First-principles data

Crystal & Symmetry & System & Functional & Remark & Result \\
\hline
bismuth-I (0001) & - & film thickness 7.8 Å & WC & doubtful & DOS near EF (about ±0.2 eV) 0.114 states/eV per atom \\
Nb2AsP (100) & Imm2, No. 44 & film thickness 10.1 Å & PW91 & - & DOS near EF (about ±0.2 eV) 0.605 states/eV per atom \\
MgAl2 intermetallic & - & film with its surfaces parallel to the (11-20) planes, ~7 Å thick ({110} of the parent cubic lattice), outermost Al replaced by In & LDA & doubtful & DOS near EF (about ±0.2 eV) 0.521 states/eV per atom \\
WMo3 & P4/mmm & (110) surface, 9.0 Å film & PBE & - & DOS near EF (about ±0.2 eV) 0.910 states/eV per atom \\
NiAs-type chromium monotelluride (10-10) & - & film thickness 10.5 Å & LDA & - & DOS near EF (about ±0.2 eV) 0.615 states/eV per atom; near-EF spin polarization 36.29 %; largest on-site spin moment 3.781 Bohr magnetons \\
TiSi & Cmmm & (100) surface, 10.9 Å film & AM05 & doubtful & DOS near EF (about ±0.2 eV) 0.651 states/eV per atom \\
β-manganese monoboride (001) & - & film thickness 8.2 Å & PBE & - & DOS near EF (about ±0.2 eV) 0.655 states/eV per atom; near-EF spin polarization 29.99 %; largest on-site spin moment 2.405 Bohr magnetons \\
Ir2Co & Immm & (100) surface, 5.3 Å film & PBEsol & - & DOS near EF (about ±0.2 eV) 1.481 states/eV per atom; near-EF spin polarization -14.87 %; largest on-site spin moment 1.691 Bohr magnetons \\
2H-NbS2 & P63/mmc & - & LDA & - & DOS near EF (about ±0.2 eV) 0.869 states/eV per atom \\
TiAu2 intermetallic & - & film with its surfaces parallel to the (001) planes, ~13 Å thick, outermost Au replaced by Hg & r2SCAN & - & DOS near EF (about ±0.2 eV) 0.492 states/eV per atom; largest on-site spin moment 0.611 Bohr magnetons \\
B20 AlPt & - & - & MS2 & doubtful & DOS near EF (about ±0.2 eV) 0.180 states/eV per atom \\
InGaPSb & R3m & - & PBEsol & - & DOS near EF (about ±0.2 eV) 0.151 states/eV per atom; average Fermi velocity 3.884 10⁵ m/s \\